Simulation summary

crystal; symmetry; system; theory; remark; heat of formation [eV atom⁻¹]; expt.
TaMoTeSe3; -; sheet; DFT (PBEsol); -; -0.6; -
InTe; Pnnm, orthorhombic; -; PBEsol+D3(BJ); doubtful: it includes the strain energy of another functional's geometry; -0.2; InTe (I4/mcm): formation enthalpy = -17.2 kcal/mol (298 K)
galena (PbS); Fm-3m; -; DFT (PBE); -; -0.6; formation enthalpy = -100.4 kJ/mol (298 K)
Sn2SiGe3N8; Pm, monoclinic; -; PET-OMat-S (machine-learned potential); -; -0.1; -
CdSnO2; Cm; -; DFT (PBEsol); -; -1.3; -
Mg2In4SbAs; Cc, monoclinic; -; WC; -; -0.1; -
Co2PdNiGe4; Pm; -; DFT (PBE); doubtful: it includes the strain energy of another functional's geometry; -0.3; -
Mn2FeCo2Ni7; Pm, monoclinic; -; MACE-MPA-0 (machine-learned potential); -; -0.1; -
Mg3LiAu2; P-3m1, trigonal; -; DFT (PBEsol); -; -0.5; -
Sn3Se4S2; P-1, triclinic; -; PET-OMat-S (machine-learned potential); doubtful: it includes the strain energy of another functional's geometry; -0.3; -
h-MgO; P63/mmc; -; DFT (PBEsol); doubtful: it includes the strain energy of another functional's geometry; -2.7; MgO (Fm-3m): formation enthalpy = -601.23 kJ/mol, or -3.1157 eV/atom (298 K, combustion calorimetry)
NiAgIn4; I422; -; SevenNet-0 (machine-learned potential); -; 0.0; -
PtNiSi2; Pmc2_1, orthorhombic; -; SevenNet-0 (machine-learned potential); -; -0.6; -
Ag8O3F; P-3m1, trigonal; -; BLYP; -; -0.3; -
Y2Sc2AlInN6; Cm; -; vdW-DF-C09; doubtful: it includes the strain energy of another functional's geometry; -1.7; -
LaYAl2O6; I-42m; -; DFT (PBEsol); -; -3.4; -